Simulation summary

According to DD-PBE0 on HSE06 geometries, an iron dopant on a titanium site in anatase O2Ti (charge +1, spin 3/2, about D2d symmetry, nucleus: O with 3 Ti at 1.93 to 1.98 Å, 3.87 Å from the atom with the most spin, mean of 8 alike) (remark: a lower, rearranged state exists) has an isotropic ¹⁷O hyperfine constant A_iso of -0.23 MHz, a uniaxial hyperfine constant b of the oxygen-17 nucleus (A∥ = a + 2b) of -0.32 MHz, a ¹⁷O quadrupole coupling constant of -1.16 MHz and a Voronoi atomic spin population ρ of 0.004 electrons. At the DD-PBE0 on HSE06 geometries level, an arsenic dopant on a hafnium site in monoclinic HfO2 (space group P2_1/c) (charge -2, spin 1/2, about C1 symmetry, nucleus: O with 1 As at 1.86 Å and 2 Hf at 2.02 to 2.16 Å, 1.86 Å from the atom with the most spin) (remark: this charge is never the stable one) shows an isotropic ¹⁷O hyperfine constant A_iso of -8.45 MHz, a uniaxial hyperfine constant b of the oxygen-17 nucleus (A∥ = a + 2b) of -8.63 MHz, a ¹⁷O quadrupole coupling constant of -3.73 MHz and a Voronoi atomic spin population ρ of 0.064 electrons.